- gaseous OsMe2, name: dimethylosmium: r2SCAN-D4//ωB97X-D3(BJ) (remark: not checked against measurements) first vertical ionization energy 7.41 eV, ionization energy (adiabatic) 7.40 eV, vertical electron affinity 0.70 eV, EA (adiabatic) 0.86 eV, vertical detachment energy (VDE) of the anion 1.97 eV
- atomic H adsorbed on bare α-MoO3(010), coverage 0.77 per nm²: rev-vdW-DF2//r2SCAN+rVV10 (remark: not checked against measurements) Ead (negative values indicate attraction to the surface) -2.99 eV, adsorption energy referenced to half a gas-phase H2 molecule -0.56 eV
- self-standing CeO2(111) film of 5 cationic layers derived from the bulk Fm-3m fluorite structure, H2O coverage of 3 per 51 Å² on each side: r2SCAN+rVV10 (remark: not checked against measurements; sensitive to the arrangement of H) interplanar spacing of cation planes 1 and 2, indexed from the surface with the higher vacuum energy level 3.126 Å, interplanar spacing of cation planes 2 and 3, indexed from the surface with the higher vacuum energy level 3.135 Å, interplanar spacing of cation planes 3 and 4, indexed from the surface with the higher vacuum energy level 3.135 Å, interplanar spacing of cation planes 4 and 5, indexed from the surface with the higher vacuum energy level 3.125 Å
- C substituting for O together with added H near the amorphous SiO2/amorphous InGaZnO4 interface (structural model 2), 1.7 Å deep in a-SiO2, measured from interface 1: r2SCAN (remark: one site in one model; the passivant doesn't stay bonded at the defect; includes a wider rearrangement of the stack; not checked against measurements) energy gain on capture of a free H atom (positive if bound), Fermi level at the a-InGaZnO4 valence band maximum 3.96 eV